Calculated properties

When ordered PbS$_{0.25}$Se$_{0.5}$Te$_{0.25}$ (space group R3m, rhombohedral) is calculated with r2SCAN, the cell length a is 4.396 Å and the lattice constant c is 43.01 Å.
When a neutral vacancy on the Al sublattice (V$_{\mathrm{Al}}$) (site 2 of 2) in Al$_{2}$GaIn$_{4}$As$_{7}$ (space group R3m, rhombohedral) (42-atom cell, μ$_{i}$ = μ$_{i}$(pure element)) is calculated with LDA (remark: doubtful: it includes the strain energy of another functional's geometry), the E$_{form}$ is 3.5 eV.
When substitutional Bi on the Ge site (Bi$_{\mathrm{Ge}}$) in L12 Ni$_{3}$Ge (on 1 of 8 sublattice sites) is calculated with optB86b-vdW, the mean density of states in a window of roughly ±0.4 eV centred on E$_{F}$ is 0.634 states/eV per atom.
We ran PET-OMat-S (machine-learned potential) on CuK$_{2}$Rb$_{3}$P$_{2}$ (space group R$\bar{3}$m, rhombohedral) and found that its ΔE$_{f}$ is -0.2 eV/atom.
When a (001)-oriented surface of Ag$_{2}$Pd (space group Pnma, orthorhombic) (thickness t = 9.1 Å) is calculated with GAM (remark: doubtful), the work function is 4.3 eV.
When substitutional Al on the Ga site (Al$_{\mathrm{Ga}}$) in tetragonal GaAgS$_{2}$ (on 1 of 16 sublattice sites) is calculated with HSE06, the cell length a is 5.769 Å, the lattice constant c is 10.46 Å, the ⟨d⟩ from the doped site to its 4 NNs is 2.264 Å and the volume change per atom is -0.110 %.
We ran HISS on CrV$_{8}$ (space group I4/mmm, tetragonal) and found that its mean density of states in a window of roughly ±0.2 eV centred on E$_{F}$ is 1.159 states/eV per atom.
When ZrNiBi (space group F-43m) is calculated with PBEsol, the ΔE$_{f}$ is -0.4 eV/atom.
When a (0001)-oriented surface of AlGa$_{2}$Pt$_{2}$ (space group P$\bar{3}$m1, trigonal) (thickness t = 10.3 Å) is calculated with r2SCAN+SOC (remark: doubtful: it includes the strain energy of another functional's geometry), the surface energy σ is 1.3 J/m2.
We ran HSE06 on the (100) surface of CdHg2Zn2Te5 (space group I-4m2) (8.9 Å film) and found that its computed lowest direct bandgap is 1.666 eV.
When a (10$\bar{1}$0)-oriented surface of Sn$_{3}$IrLa$_{3}$Ge$_{2}$ (space group P$\bar{6}$2m, hexagonal) (thickness t = 19.8 Å) is calculated with r2SCAN, the mean nearest-neighbour (NN) spacing is 2.920 Å and the shortest interatomic distance d$_{min}$ is 2.777 Å.
When Ga substituting for Fe in SrFe2OS2 (space group Pmmn) (12.5% Ga) is calculated with PBEsol+DMFT (remark: not the ground state), the largest persistent d-electron local moment in the paramagnet is 3.321 μ_B and the largest instantaneous d-electron local moment is 3.401 μ_B.
We ran HSE06 on a (100)-oriented surface of ordered Hg$_{0.2}$Zn$_{0.8}$S$_{0.6}$Se$_{0.4}$ (space group Imm2, orthorhombic) (thickness t = 7.9 Å) and found that its surface energy σ is 0.3 J/m2.
When substitutional Ni on the Co site (Ni$_{\mathrm{Co}}$) (next to 8 Co and 4 Pd) in Pd$_{3}$Co$_{5}$ (space group I4/mmm, tetragonal) (20% Ni-doped) is calculated with HSEsol, the mean density of states in a window of roughly ±0.4 eV centred on E$_{F}$ is 0.397 states/eV per atom, the degree of spin polarisation around E$_{F}$ is -48.84 %, the total spin magnetic moment of the cell is 10.18 μ_B and the highest spin magnetic moment among all atomic sites is 2.267 μ_B.
We ran r2SCANh on substitutional N on the O site (N$_{\mathrm{O}}$) (2-fold site) in V$_{2}$NiO$_{6}$ (space group Amm2, orthorhombic) (16.7% N-doped) (remark: doubtful) and found that its computed widest band gap in the vicinity of the Fermi level is 1.062 eV and its computed ε(lowest unoccupied) − ε(highest occupied) is 1.062 eV.
When substitutional Al on the Ta site (Al$_{\mathrm{Ta}}$) (site 2 of 2) in 6R-TaS$_{2}$ (on 1 of 8 sublattice sites) is calculated with r2SCAN+D3(BJ), the cell length a is 3.349 Å, the lattice constant c is 35.85 Å, the ⟨d⟩ from the doped site to its 6 NNs is 2.458 Å and the volume change per atom is 0.693 %.